{"formula": "interstitial C near the interface of SiO2 on the polar faces of 4H-SiC (model 3)", "case": "0.6 Å into the amorphous SiO2 from interface 2, the C face, (000-1), of 4H-SiC against SiO2, bonded to 1 C + 1 O at charge +2, bonded to 1 C + 1 H + 1 O + 1 Si at charge -2", "xc": "TASK", "remark": "one site in one model; includes a wider rearrangement of the stack; the same calculation in HSE06 missed its lab check", "ε(+2/0) − E_VBM, 4H-SiC [eV]": 0.54}